DFT results

Formula, Symmetry, Method, Electrical resistivity at 300 K [micro-ohm cm]
V2Ga, I4/mmm, DFT-r2SCAN, 29.0
WPd3, I4/mmm, DFT-r2SCAN, 17.4